DFT results

1. clean (110) surface of RuAl, Cl atom (bonded to W; one of 3 alike) of intact adsorbed WCl6, adsorbate coverage of 1.00 per nm²: PBEsol ΔSCF on r²SCAN+rVV10 geometries (remark: its lab check passed, but had no case like this; at best metastable, as a reacted form is lower; a charge-transfer final state, so the main line may lie higher) E<sub>B</sub>(Cl 2p3/2) (E<sub>F</sub> = 0, calibrated to one experimental line) 198.08 eV
2. tungsten disilicide, (2 1 -1) facet, C11b structure, unreconstructed, vicinal to (110), second lowest-energy edge termination in PBEsol at midway chemical potentials, whose least coordinated atom is Si with 5 neighbours, with 1 more Si atom per period than the crystal and its terraces would have: r²SCAN+rVV10 on rescaled PBEsol geometries (remark: not checked against measurements) E<sub>surf</sub> (chemical potentials midway between the pure elements' limits) 2.87 J m-2